Formula; Space group; System; Functional; Remark; Result
reaction Rh(C2H4)2Cp(g) + Al(CH3)3(g) + 20/17 H2(g) → RhAl(s) + 19/17 CpH(g) + 2 C2H4(g) + 41/17 CH4(g); -; -; r2SCAN+rVV10//rev-vdW-DF2; this method missed its lab check, putting depositions too far uphill; "reaction energy (electronic) -3.22 eV; reaction Gibbs energy at 200 °C with all gaseous species at partial pressures of 1 bar -4.47 eV; reaction Gibbs energy at 300 °C with all gaseous species at partial pressures of 1 bar -4.75 eV; reaction Gibbs energy at 400 °C with all gaseous species at partial pressures of 1 bar -5.01 eV"
reaction Ir(Me-amd)(CO)2(g) + SiH2Cl2(g) → IrSi(s) + 1/2 CH3CHNCH3(g) + 1/2 CH3NCCH2(g) + CH2NH(g) + 2 CO(g) + 2 HCl(g); -; Me-amd: N,N'-dimethylacetamidinate; CCSD(T) with measured sublimation enthalpies and rev-vdW-DF2's formation energy of the solid; -; reaction enthalpy ΔH at T = 298 K 2.49 eV
pristine (0001) face of the α polymorph of Al₂O₃; -; ordered monolayer of the thiol C10H5F17S (R-SH → RS* + H*, R = 1H,1H,2H,2H-perfluorodecyl, H* on a surface anion), 2.04 × 10¹⁴ molecules/cm², 2 per cell; BEEF-vdW on rev-vdW-DF2 geometries; "not checked against measurements; a surface atom has sunk, which raises the work function, and another form may be as low"; monolayer formation energy per molecule from the uncoated substrate and the vapor (negative values favorable) -2.40 eV
Ba-doped SrTiO₃ perovskite (1 Ba replacing Sr per 4 f.u.); -; (110) film clamped to the lattice of SrRuO3, space group Pmm2; DFT-LDA; "not checked against measurements; functionals give different space groups; for one orientation of the dopants"; "strain energy relative to the unstrained cell 1.6 meV per formula unit; mean of the two in-plane principal stresses (tension taken as positive) -1.4 GPa; biaxial strain (positive = tensile) -0.39 %"
elementary step Al(CH₂CHCH₂)(C₂H₅)* → Al(CH₂CHCH₂)* + C₂H₅* on NiAl(110) with mixed Al/Ni termination; -; -; harmonic transition-state theory on r2SCAN+rVV10//rev-vdW-DF2; the same calculation in rev-vdW-DF2 missed its lab check on barriers; "log10 of the forward rate coefficient in s⁻¹ at 200 °C 3.5; log10 of the forward rate coefficient in s⁻¹ at 300 °C 5.2; log10 of the forward rate coefficient in s⁻¹ at 400 °C 6.3; log10 of the reverse rate coefficient in s⁻¹ per surface site at 300 °C, for unit coverages of the reacting species 9.3"
single-layer SnSe with the SnS-type structure; -; biaxial strain of -1%, optimized from a polar starting geometry; r2SCAN+rVV10; not checked against measurements; "shortest Sn–Se interatomic distance for Sn with 5 neighbours 2.70 Å; longest Sn-Se distance for 5-coordinate Sn 3.29 Å"
interstitial K atom in porous organosilicate glass (SiCOH) with two methyls per three Si atoms; -; q = +1, midgap Fermi level, mean over the most stable site in each supercell; PBEsol on r2SCAN geometries; "not checked against measurements; the glass is a bond-switching model"; "formation energy with μ_K = E(bulk K) -1.59 eV; solution energy with a gas-phase K atom as reference -2.52 eV"
amorphous Si₃N₄ with 4.3 NH₂ and 4.3 NH per 100 Å² of surface; -; "Mo(CO)6 adsorbed on a full inhibitor layer of benzenethiol (bound by PhSH + NH2* → C6H5S* + NH3; 3.4 per nm²), lateral cell area: 1.16 nm²"; transition-state theory on optB88-vdW//r2SCAN+rVV10; "not checked against measurements; one patch of a glass that a learned potential made; the slab has a lower form; with estimated vibrations"; "Arrhenius parameter E_a of molecular desorption at 250 °C 0.47 eV; log10(k_des/s⁻¹) for molecular desorption at 150 °C 10.8; log10(k_des/s⁻¹) for molecular desorption at 250 °C 11.9; log10(k_des/s⁻¹) for molecular desorption at 350 °C 12.6"
HfF₄ in amorphous form; -; top Hf atom (originally bonded to 6 F) carrying 1 TMEDA (TMEDA = tetramethylethylenediamine), lateral cell area of 1.39 nm²; r2SCAN+rVV10; one site of one small amorphous model; "atoms-in-molecules (AIM) Bader charge of Hf 2.84 e; total Bader charge on the ligands 0.28 e; outward atomic displacement of Hf 0.11 Å; bond length from the Hf atom to its nearest bonded surface atom 2.12 Å; number of remaining Hf–surface bonds 4"
amorphous form of InGaZnO₄; -; "Ga atom (bonded to 4 O; 2.60 Å from the defect) at an O vacancy (charge 0; the missing O was bonded to 1 In, 1 Ga and 1 Zn; nearest metals Zn at 1.6 Å, Ga at 1.9 Å, In at 1.9 Å, Ga at 2.6 Å and Ga at 3.0 Å)"; LAK on r2SCAN geometries; "such values missed their lab check; a learned potential made the glass; the sign means little, as η is near 1"; C_Q (e²qQ/h) of ⁷¹Ga -16.7 MHz
Si(nPr)Cl3 adsorbed on bare W(110); -; coverage 0.88 per nm², intact; r2SCAN+rVV10; at best metastable, as a reacted form is lower in r2SCAN+rVV10; "distortion energy of the surface on adsorption 0.08 eV; molecular deformation energy on adsorption 0.06 eV; adsorbate-surface interaction energy E_int at the adsorbed geometry -1.12 eV; nonlocal vdW term of the adsorption energy -0.66 eV"
gaseous NHMe; -; name: methylaminyl radical; ωB97X-D3(BJ); -; "shortest bond distance r(C–H) 1.091 Å; largest bond distance r(C–H) 1.101 Å; R_C–N 1.439 Å; bond length r(N-H) 1.025 Å"
OH adsorbed on Mo(110) precovered with 2.7 CH2CHCH2 per nm²; -; 1.12 nm² cell; rev-vdW-DF2; -; "closest O(ads)–Mo(surf) contact 2.14 Å; O-H bond length of the adsorbed species 0.97 Å"
elemental rhodium (Rh); Fm-3m; suspended (111)-oriented film, 1.1 nm in thickness,, 5-atomic-layer slab, ordered O adsorption on the top side at a coverage of 8 × 10¹⁴ atoms/cm², conduction along [10-1] at 300 K; PBEsol on rescaled r2SCAN geometries; "not checked against measurements; functionals differ widely on its moments"; "G_ball/W (ΔE_F = -0.2 eV) 22.1 G₀/nm; G_ball/W (ΔE_F = -0.1 eV) 23.3 G₀/nm; G_ball/W (ΔE_F = +0.1 eV) 20.3 G₀/nm; G_ball/W (ΔE_F = +0.2 eV) 19.5 G₀/nm"
densified a-SiO₂; -; reaction Si-O + H2O → Si-OH + H-O of one molecule with one Si-O bond, on average for 3 bonds taken as representative; rev-vdW-DF2 on r2SCAN+rVV10 geometries; "the same calculation in r2SCAN+rVV10 missed its lab check on reaction energies; the glass is a bond-switching model; at some sites the attacked bond doesn't fully break"; net reaction energy E_rxn (reference: molecule in vacuum and empty glass matrix, negative values favorable) 0.90 eV
dissociative electron attachment to gas-phase ScO(OH) yielding Sc(OH)⁻ + O; -; -; ωB97M-V//ωB97X-D3(BJ); not checked against measurements; 0 K thermochemical threshold energy 6.06 eV